Calculated properties

formula  space group  case  method  ionization potential (IP) [eV]
Hg4 Mg1 S1 Te4(100) slab  No. 119  9.1 Å thick film  SG4  5.02